C15 Co₂Ta (space group Fd3̄m) by r2SCAN meta-GGA -> density of electronic states g(E) within roughly 0.2 eV on either side of the Fermi level 0.787 states/eV per atom, spin polarization ratio near the Fermi energy 23.59 %, Hill shear modulus 100.9 GPa, Hill-averaged Young's modulus 264.0 GPa, elastic tensor component C11 331.7 GPa, elastic tensor component C12 178.1 GPa
PdIr₃ (space group Pmmn) by PBEsol+SOC -> density of electronic states g(E) within roughly 0.2 eV on either side of the Fermi level 1.432 states/eV per atom
Sr5CaLi4 (space group P4/mmm) by r2SCAN meta-GGA -> density of electronic states g(E) within roughly 0.2 eV on either side of the Fermi level 0.960 states/eV per atom
VNbTi₂Si₄ (space group Pmmm), (010) biaxial strain, ε∥ = -4.5%, ε⊥ = 0 by HSE06 hybrid DFT -> density of electronic states g(E) within roughly 0.2 eV on either side of the Fermi level 0.286 states/eV per atom
WMoHfN₃ (space group Imm2), external pressure of 2.5 GPa by HSEsol -> density of electronic states g(E) within roughly 0.2 eV on either side of the Fermi level 0.376 states/eV per atom
FeCo₂ (space group I4/mcm) by DFT (PBEsol) -> density of electronic states g(E) within roughly 0.2 eV on either side of the Fermi level 1.131 states/eV per atom, spin polarization ratio near the Fermi energy 2.30 %, largest single-site spin moment (m_max) 1.653 μ_B
CoCuRbTe₂ (space group I4̄m2) by TPSS -> density of electronic states g(E) within roughly 0.2 eV on either side of the Fermi level 0.498 states/eV per atom, spin polarization ratio near the Fermi energy -24.76 %, largest single-site spin moment (m_max) 2.022 μ_B
ReSrTeO₆ (space group P312) by LDA+U -> density of electronic states g(E) within roughly 0.2 eV on either side of the Fermi level 0.483 states/eV per atom, spin polarization ratio near the Fermi energy 73.55 %, largest single-site spin moment (m_max) 0.807 μ_B